Calculations on Cr3VTa2 in R-3m with r²SCAN yield a states at the Fermi level per eV per atom of its element (Ta 5d) of 0.32, a states at the Fermi level per eV per atom of its element (V 3d) of 0.57 and a states at the Fermi level per eV per atom of its element (Cr 3d) of 0.61.
With r²SCAN, we obtain for AlRhSrSi2 in I-4m2 a states at the Fermi level per eV per atom of its element (Sr 4d) of 0.26, a states at the Fermi level per eV per atom of its element (Rh 4d) of 0.45, a states at the Fermi level per eV per atom of its element (Al 3p) of 0.084 and a states at the Fermi level per eV per atom of its element (Si 3p) of 0.21.
With r²SCAN, we obtain for ordered SrSn1.5Ge0.5 in Pmm2 a states at the Fermi level per eV per atom of its element (Sr 4d) of 0.24, a states at the Fermi level per eV per atom of its element (Sn 5s) of 0.065, a states at the Fermi level per eV per atom of its element (Sn 5p) of 0.28, a states at the Fermi level per eV per atom of its element (Ge 4s) of 0.079 and a states at the Fermi level per eV per atom of its element (Ge 4p) of 0.27.
Calculations on AlCo5Fe2B2 in P4/mbm with r²SCAN yield a states at the Fermi level per eV per atom of its element (Fe 3d) of 0.086, a states at the Fermi level per eV per atom of its element (Co 3d) of 0.36, a states at the Fermi level per eV per atom of its element (Al 3p) of 0.28 and a states at the Fermi level per eV per atom of its element (B 2p) of 0.18.
Calculations on Sc2InGe2 in P4/mbm with r²SCAN yield a states at the Fermi level per eV per atom of its element (Sc 3d) of 0.71, a states at the Fermi level per eV per atom of its element (In 5s) of 0.28, a states at the Fermi level per eV per atom of its element (In 5p) of 0.19, a states at the Fermi level per eV per atom of its element (Ge 4s) of 0.087 and a states at the Fermi level per eV per atom of its element (Ge 4p) of 0.23.
With r²SCAN, we obtain for InNi4 in I4/m a states at the Fermi level per eV per atom of its element (Ni 3d) of 1.11, a states at the Fermi level per eV per atom of its element (In 5s) of 0.056 and a states at the Fermi level per eV per atom of its element (In 5p) of 0.23.
With r²SCAN, we obtain for BaSrAl4 in Imm2 a states at the Fermi level per eV per atom of its element (Ba 5d) of 0.12, a states at the Fermi level per eV per atom of its element (Sr 4d) of 0.093 and a states at the Fermi level per eV per atom of its element (Al 3p) of 0.10.
Calculations on Ga3Zn2Mg8 in Cmmm with r²SCAN yield a states at the Fermi level per eV per atom of its element (Zn 3d) of 0.003, a states at the Fermi level per eV per atom of its element (Ga 4s) of 0.099 and a states at the Fermi level per eV per atom of its element (Ga 4p) of 0.57.